Computed values

Within HSE06, LuPd3Au in P1 (P1 order with 39% unlike pairs) (remark: doubtful: it includes the strain energy of another functional's geometry) is found to have a formation energy per atom of -0.78 eV/atom.